r²SCAN+rVV10 run on wurtzite Al0.67Sc0.33N with Y on 16.7% of the cation sites, (0001) film at -1% biaxial strain, one quasi-random Al24Sc16Y8N48 cell, lowest unconstrained path found for polarization reversal in 48 formula units (remark: not checked against measurements) finished: transition-state energy for polarization switching, relative to the initial polar state = 51.1 meV per formula unit
rev-vdW-DF2 run on Si₃H₈(ads) → SiH₃SiHSiH₃(ads) + H(ads) on C54 TiSi₂(111) (Si termination, CH₃CH(CH₃)O precoverage 4.4 nm⁻²), periodic surface cell of 1.36 square nanometres (remark: this method missed its lab check on clean surfaces' barriers; the surface itself rearranges; the layer rearranges into a lower form than its reference; an adsorbed state may be short-lived; it may split as it lands; the layer has a lower arrangement that the search missed; counts from the reactant's rearranged layer; the top may be too high, as its layer is in a higher form than the reactant's; the search may have missed a lower arrangement of the layer) finished: energy barrier for the surface reaction from the adsorbed initial state = 2.01 eV
HSE06 run on amorphous InGaZn₄O₇ capped with amorphous Al₂O₃, O atom (bonded to 2 Al at 1.85 to 1.98 Å and 2 Zn at 2.03 to 2.05 Å; 2.2 Å from the defect's centre; 0.3 Å into the amorphous Al2O3 from the interface) at an O vacancy (charge +2; 0.1 Å into the amorphous Al2O3 from the interface) in a stack (remark: one small model of the interface; includes a wider rearrangement of the stack) finished: oxygen partial atomic charge (IAO scheme, ground state) = -1.07 e
HSE06 run on Hf_In near the a-HfO₂/a-In₂O₃ interface, a-In₂O₃ side, 6.6 Å from interface 1, site with 6 O nearest neighbors (remark: one site in one model) finished: total spin moment in charge state +1 = 0.00 μB, d_min of the Hf atom (bond to O, q = +1) = 2.026 Å, IAO charge on the hafnium atom (q = +1) = 1.64 e
HSE06 run on zinc-blende GaP (F-43m), Re on Ga's site, in its lowest form at each charge (remark: not checked against measurements) finished: change in defect formation energy at -1.5% volumetric strain under hydrostatic deformation, charge state -1, Fermi level at the VBM = -17 meV, change in defect formation energy at +1.5% volumetric strain under hydrostatic deformation, charge state -1, Fermi level at the VBM = 16 meV, formation energy relative to the unstrained crystal at -2% biaxial strain in the (001) plane, most stable orientation, defect charge -1, Fermi energy at the valence band edge = -154 meV, formation energy relative to the unstrained crystal at +2% biaxial strain in the (001) plane, most stable orientation, defect charge -1, Fermi energy at the valence band edge = -169 meV, strain-induced shift in formation energy for the lowest-energy defect orientation, uniaxial stress along [110], -1% strain, q = -1, EF = E_VBM = -81 meV, strain-induced shift in formation energy for the lowest-energy defect orientation, uniaxial stress along [110], +1% strain, q = -1, EF = E_VBM = -60 meV
r²SCAN+rVV10 with HSE06 band edges + a hydrogenic model with r²SCAN's band mass run on zinc-blende indium antimonide, iodine substitutional on antimony (remark: an unsure finite-size correction; spin-orbit coupling matters here, and is left out; this method missed its lab check) finished: (2+/1+) charge transition level above the VBM = 0.35 eV, (2+/1+) charge transition level below the CBM = 0.01 eV, (1+/0) charge transition level above the VBM = 0.36 eV, donor ionization energy (1+/0) = 0.00 eV
r²SCAN with HSE06 band edges run on zinc-blende cadmium sulfide, palladium substitutional on cadmium (remark: less sure for a partly filled d or f shell) finished: (1+/0) charge transition level above the VBM = 0.71 eV, donor ionization energy (1+/0) = 1.40 eV, acceptor ionization energy (0/1-) = 1.70 eV, (0/1-) charge transition level below the CBM = 0.41 eV
rev-vdW-DF2//r²SCAN+rVV10 run on hydroxylated m-HfO₂(1̄11) with 2.3 terminal and 2.3 bridging OH per nm², reaction O-H* + ZrI4 → O-ZrI3* + HI (first ligand exchange), computational cell spanning 1.31 nm^2 (remark: not checked against measurements) finished: energy of reaction ΔEr at the most favourable site studied (reactants and products both separated) = -1.69 eV
HSE06 run on α-alumina, mercury substitutional on aluminum, charge +2, spin 1/2, about C1 symmetry, nucleus: O with 3 Al at 1.92 to 2.10 Å and 1 Hg at 2.05 Å, 2.69 Å from the atom with the most spin finished: ¹⁷O isotropic hyperfine coupling constant = -7.67 MHz, anisotropic ¹⁷O hyperfine coupling constant b (A∥ = a + 2b) = -8.83 MHz, ¹⁷O CQ = -9.30 MHz, nuclear quadrupole coupling asymmetry η = 0.35, Voronoi spin population of the atom = 0.045 electrons, PAW-sphere s spin population of the atom = 0.001 electrons
PBEsol at r²SCAN's lattice run on zinc-blende GaAs (F-43m), Si on Ga's site next to a vacancy of Ga, charge -2, Cs symmetry, local vibrational mode: the 3rd highest of 3 finished: harmonic frequency calculated in the 64-atom host supercell with one k-point = 343 cm^-1
HSE06 run on wurtzite BeO (P63mc), Sc on Be's site (remark: this method missed its lab check on levels) finished: ZPL (h⁺ capture at q = 0) = 6.80 eV, Franck–Condon shift for hole capture at charge 0 = 1.12 eV, mean phonon energy ħω for hole capture at q = 0 = 105 meV, HR factor S, lower limit (h⁺ capture, charge state 0) = 10.7, classical barrier for nonradiative hole capture in charge state 0 = 7.16 eV, photoluminescence peak energy for radiative recombination of a valence-band hole with the defect in charge state 0 = 5.67 eV
r2SCAN run on rhombohedral LaAlO3 (R-3c), N on O's site, net spin 1 μB at charge 0 and 0 μB at charge -1 (remark: such energies were too low in their lab check) finished: vertical luminescence energy for conduction-band electron capture, initial defect charge 0 = 2.13 eV, vertical defect-to-conduction-band transition energy, initial charge -1 = 4.03 eV, vertical emission energy for radiative hole capture at charge state -1 = 0.36 eV, vertical optical ionization energy, hole to the valence band, initial charge state 0 = 2.26 eV
DD-RSH-CAM run on orthorhombic YF3 (Pnma), Br on F's site, on the 4c site with 3 Y + 8 F neighbours at a mean 2.63 Å finished: nearest-neighbour Br–F distance, charge state +4 = 1.75 Å, Br off-site displacement, q = +4 = 1.27 Å, nearest-neighbour Br–F distance, charge state +2 = 1.90 Å, Br off-site displacement, q = +2 = 0.68 Å, nearest-neighbour Br–F distance, charge state +1 = 2.64 Å, Br off-site displacement, q = +1 = 0.23 Å
HSE06 run on h-boron nitride (P6₃/mmc), silicon substitutional on boron adjacent to a beryllium substitutional on boron, at the measured lattice, charge +1, spin 1/2, about C1 symmetry, nucleus: Be with 3 N at 1.55 to 1.58 Å, part of the defect, 1.58 Å from the atom with the most spin finished: isotropic part of the beryllium-9 hyperfine coupling tensor = 3.83 MHz, ⁹Be anisotropic hyperfine parameter b (A∥ = a + 2b) = -1.02 MHz, e²qQ/h (⁹Be) = 2.38 MHz, nuclear quadrupole coupling asymmetry η = 0.35, Voronoi spin population of the atom = 0.000 electrons, PAW-sphere s spin population of the atom = -0.003 electrons
PW6B95-D3(BJ)//ωB97X-D3(BJ) run on gas-phase abstraction SiH(N(CH3)2)3 + NH2 → SiH(N(CH2)(CH3))(N(CH3)2)2 + NH3 finished: ΔHr(T = 298 K) = -70.8 kJ mol⁻¹
r²SCAN + T-matrix and Boltzmann transport run on diamond-cubic germanium (Fd3̄m), substitutional chromium, charge state 0, 2 unpaired spins, defect concentration 1e20 cm⁻³ (remark: this method missed its lab check; leaves out scattering by the defect's spin or reorientation) finished: kL (T = 300 K, boundary scattering length 20 nm) = 6.86 W/m-K, kL (T = 300 K, boundary scattering length 100 nm) = 13.1 W/m-K, kL (T = 300 K, boundary scattering length 1000 nm) = 22.0 W/m-K
HSE06 on r²SCAN geometries run on amorphous indium gallium oxide with an atomic In:Ga ratio of 2:1, In atom (bonded to 6 O at 2.11 to 2.36 Å), defect-free quenched configuration #7 (remark: such values missed their lab check, which had only other elements; a learned potential made the glass) finished: ¹¹⁵In C_Q = 244 MHz
r2SCAN run on 4H-SiC (P63mc), P on Si's site next to interstitial N, in its lowest form at each charge (remark: not checked against measurements) finished: Ω_rel at q = 0 = 8.3 Å^3, slope of the defect formation energy versus biaxial strain in the (001) plane (tensile positive) for charge state 0 = -341 meV/%, strain sensitivity of the defect formation energy under [100] uniaxial tensile stress, signed minimum over orientations (q = 0) = -221 meV/%, dE_f/dε for uniaxial stress ∥ [100] (ε > 0 in tension, q = 0, max. over orientations) = 33 meV/%
HISS run on wurtzite aluminum nitride (P6₃mc), phosphorus substitutional on aluminum, total magnetic moment 1 μB for q = -3 and 0 μB for q = -4 (remark: one charge is never the lowest (negative U); an unsure charge correction; this method missed its lab check) finished: (3-/4-) charge transition level above the VBM = 5.98 eV, (3-/4-) charge transition level below the CBM = 0.64 eV
binary-encounter-Bethe (BEB) theory on G0W0 levels//ωB97X-D3(BJ) run on gaseous Al(OAc), name: (acetato)aluminium (remark: not checked against measurements) finished: ⟨σ_ion v⟩ for Maxwellian electrons at kT_e = 2 eV = 5.5e-16 m³/s, ⟨σ_ion v⟩ for Maxwellian electrons at kT_e = 3 eV = 3.3e-15 m³/s, ⟨σ_ion v⟩ for Maxwellian electrons at kT_e = 5 eV = 1.7e-14 m³/s, ⟨σ_ion v⟩ for Maxwellian electrons at kT_e = 10 eV = 8e-14 m³/s
ωB97X-D3(BJ) run on pre-reaction complex of the gas-phase protonolysis ZnCl₂ + (CH₃)₃CNH₂ → Zn((CH₃)₃CNH)Cl + HCl, calculated as a singlet finished: H–Cl distance (bond formed in the reaction) = 3.00 Å, H-Cl MBO (bond formed on reaction) = 0.00
r2SCAN run on rutile germanium dioxide (P4₂/mnm), gold substitutional on germanium, total magnetic moment 1 μB for q = 0 and 2 μB for q = -1 (remark: such values missed their lab check) finished: ΔE_rel at q = 0, initial geometry q = -1 = 0.99 eV, Huang–Rhys factor for lattice relaxation after the charge-state change -1 → 0, evaluated in charge state 0 = 14, effective phonon frequency ħΩ for charge state 0 in the 0/-1 configuration coordinate diagram = 66 meV, ΔE_rel at q = -1, initial geometry q = 0 = 1.09 eV, Huang–Rhys factor for lattice relaxation after the charge-state change 0 → -1, evaluated in charge state -1 = 16, effective phonon frequency ħΩ for charge state -1 in the 0/-1 configuration coordinate diagram = 64 meV
detailed balance with unit sticking on optB88-vdW//rev-vdW-DF2 run on Al(CH₂CHCH₂)I₂ on the Al-terminated (101̄1) surface of Ni₂Al₃ (remark: the same calculation in rev-vdW-DF2 missed its lab check on binding energies) finished: base-10 logarithm of the desorption rate constant in s⁻¹ at 200 °C = -16.1, base-10 logarithm of the desorption rate constant in s⁻¹ at 300 °C = -9.9, base-10 logarithm of the desorption rate constant in s⁻¹ at 400 °C = -5.5
r2SCAN run on N_O near the a-HfO₂/a-InGa₃Zn₂O₈ interface, 2.3 Å into the amorphous InGa3Zn2O8 from interface 1, at a site bonded to 2 Ga + 1 In, Fermi level at the VBM of amorphous InGa3Zn2O8, against N2 molecules and O2 molecules (remark: one site in one model; includes a wider rearrangement of the stack; not converged with the cell's size; not checked against measurements) finished: defect formation energy E_f for q = +3 = 0.51 eV, defect formation energy E_f for q = +2 = 1.93 eV, defect formation energy E_f for q = +1 = 3.07 eV, defect formation energy E_f for q = -1 = 5.85 eV
rev-vdW-DF2 run on reaction SiHCl₃* → SiCl₃* + H* on Ni-terminated δ-Ni₂Si(100) (axes b < a < c) precovered with 13.4 Si per nm², periodic surface cell of 1.05 square nanometres (remark: not checked against measurements; the surface itself rearranges) finished: reaction energy E_rxn, non-interacting separate adsorbates = -1.30 eV
HSE06 run on zinc-blende aluminum arsenide, silicon substitutional on aluminum adjacent to a silicon substitutional on aluminum, lowest-energy structure taken separately for each charge (remark: not checked against measurements) finished: Ω_rel at q = 0 = -5.8 Å^3, minimum dE_f/dε over defect orientations for biaxial tensile strain in the (001) plane, charge state 0 = 13 meV/%, upper bound over defect orientations of the formation energy change per unit tensile biaxial strain in the (001) plane, defect charge 0 = 37 meV/%, strain sensitivity of the defect formation energy under [110] uniaxial tensile stress, signed minimum over orientations (q = 0) = -19 meV/%, dE_f/dε for uniaxial stress ∥ [110] (ε > 0 in tension, q = 0, max. over orientations) = 35 meV/%
r²SCAN+rVV10 run on glassy TiSi₂O₆, reaction Ti-O + NH3 → Ti-NH2 + H-O of one molecule with one Ti-O bond, with the unreacted molecule adjacent to a single typical 1.93 Å bond, target Ti 5-fold coordinated by O, leaving O 3-fold by Ti at 92° and 128° to the bond (remark: a learned potential made the glass; other bonds change too) finished: Bader effective charge of the Ti being attacked = 2.27 e, net Bader charge on the departing O = -1.18 e, net Bader charge on the reacting molecule's N = -1.27 e, QTAIM charge of the transferred H atom = 0.46 e
harmonic transition-state theory on optB88-vdW//rev-vdW-DF2 run on the reaction Al(N(CH3)2)Cl* → Al(N(CH3)2)* + Cl* on Al/Ru-terminated RuAl(110) (remark: the same calculation in rev-vdW-DF2 missed its lab check on barriers) finished: log10 of the forward rate constant in s⁻¹ at 200 °C = 9.0, log10 of the forward rate constant in s⁻¹ at 300 °C = 9.5, log10 of the forward rate constant in s⁻¹ at 400 °C = 9.9, log10 of the reverse rate constant in s⁻¹ at 300 °C, per site at unit coverages = 11.3
LAK ΔSCF on r²SCAN geometries run on amorphous gallium zinc oxide with an atomic Ga:Zn ratio of 1:2, O atom (neighbours Ga at 1.91 Å (which has 4 O), Zn at 1.97 Å (4 O), Zn at 2.09 Å (4 O), Zn at 2.21 Å (4 O)), defect-free quenched configuration #5 (remark: not checked against measurements; a learned potential made the glass) finished: core-electron binding energy shift ΔCEBE of O 1s from the O mean in the defect-free film = -0.11 eV
rev-vdW-DF2 run on reaction Cu(hfac)2* → Cu(hfac)* + hfac* on Al-terminated θ-CuAl2(001) precovered with 10.9 H per nm², 1.83 nm² cell, hfac: hexafluoroacetylacetonate (remark: the saddle has no imaginary mode on a rigid slab; the surface itself rearranges; the layer rearranges into a higher form than its reference, and a lower one may exist) finished: breaking Cu-O bond distance at the TS = 2.87 Å, net adsorbate charge at the transition state from Bader analysis = -4.97 e, ΔZPE‡ (forward) = -0.01 eV
rev-vdW-DF2//r²SCAN+rVV10 run on initially bare Ru(10-10), after adsorbing 4.4 F per nm², reaction 1/2 F2(g) → F(surface), 0.92 nm² cell (remark: r2SCAN+rVV10 missed its lab check; its electronic state is in doubt; r2SCAN+rVV10's magnetism here may be an artefact) finished: integral reaction energy at this coverage, averaged from zero coverage = -3.36 eV, incremental reaction energy, averaged from 2.2 per nm² up to this coverage = -3.35 eV
PBEsol run on Si(100)-2×1 saturated with one NH₂ and one H per dimer (NH₂ groups aligned on one side of the row), band of the wag of NH2 bonded to Si (4 modes per cell) at the reacting site before the step N-H* + MoO2Cl2 → N-MoO2Cl* + HCl, slab model with a cell area of 1.2 nm² finished: intensity-weighted harmonic frequency ΣI_iω_i/ΣI_i = 521 cm^-1